Simulation summary

BaSrHfZrO6 (space group F-43m)
functional: SCAN
remark: doubtful
hole effective mass (harmonic mean over directions): 1.261 m_0

CdSnO3 (space group R32)
functional: DFT-PBEsol
remark: doubtful
hole effective mass (harmonic mean over directions): 1.617 m_0

CaPbTi2O6 (space group P4mm), at 10 GPa
functional: GLLB-SC
hole effective mass (harmonic mean over directions): 0.890 m_0

InGaAl8As10 (space group Cm)
functional: DFT-PBE
hole effective mass (harmonic mean over directions): 0.212 m_0

Li2TaNbO6 (space group R3), +2% biaxial strain in the (0001) plane
functional: GLLB-SC
remark: doubtful
hole effective mass (harmonic mean over directions): 2.387 m_0

ZnGeO2 (space group Cm), in the unit cell of SnGeO2
functional: DFT (LDA)
remark: doubtful: the gap is so narrow that the bands may be inverted
hole effective mass (harmonic mean over directions): 1.348 m_0

ScBN2 (space group Pna21)
functional: DFT-PBEsol
hole effective mass (harmonic mean over directions): 1.622 m_0

cubic spinel ZnAl2S4
functional: DFT-PBE
hole effective mass (harmonic mean over directions): 0.631 m_0